Calculated properties

Crystal & Case & Method & Remark & Result \\
\hline
amorphous SiO2 with 4.1 F per nm² & ligand transfer F* + GeCl4 → Cl* + GeFCl3, which hands Cl to a top Si atom (originally bonded to 3 O and 1 F), 1.45 nm² cell & r²SCAN+rVV10 & not checked against measurements; one patch of a glass that a learned potential made; the surface is metastable, as it has a lower form & adsorption energy of the reactant in the initial state, negative when bound -0.55 eV; E_rxn, isolated reactants to isolated products 0.65 eV; energy change from the separated reactants to the products as adsorbed, desorption not included 0.49 eV; desorption energy of the gaseous reaction product 0.16 eV \\
Si(100)-(2×1) with a monolayer of hydrogen (one H on every dimerized Si) & reaction Si-H* + Si(OEt)4 → Si-OEt* + SiH(OEt)3 (ligand's swap with surface hydrogen), computational cell spanning 1.18 nm^2 & HSE06-D3(BJ)//r²SCAN+rVV10 with a ωB97M-V cluster correction & not checked against measurements & pre-reaction adsorption energy (negative = energetically favorable) -0.67 eV; E(separated products) − E(separated reactants) 0.39 eV; net energy change for adsorption plus surface reaction, starting from separated reactants and excluding product desorption -0.16 eV; ΔE for desorption of the volatile product 0.55 eV \\
Cl-covered Ge(001)-2×1 & reaction SiH2Cl2(g) + Cl* → H* + SiHCl3(g) (exchange with a surface group; the two bonds swap partners) at a surface Ge atom, 2.56 nm² cell & r²SCAN+rVV10 & not checked against measurements & ΔE_ads before reaction (negative if bound) -0.24 eV; energy of reaction between isolated reactants and isolated products -0.32 eV; E_rxn with the gaseous product still adsorbed, relative to the separated reactants -0.46 eV; energy cost of desorbing the gaseous product from the surface 0.14 eV \\
β-Si3N4(0001) with 6.0 × 10¹⁴ OH/cm² and 6.0 × 10¹⁴ NH/cm² & etch step (*N)2(*NH)SiF + HCl(g) → (*N)(*NH)SiClF + *NH (HCl breaking the Si-N back bond (to *N)), lateral cell size: 1.50 nm² & RPBE//r²SCAN+rVV10 & not checked against measurements; the surface is metastable, as it has a lower form & energy of adsorption before reaction (negative = favourable) -0.03 eV \\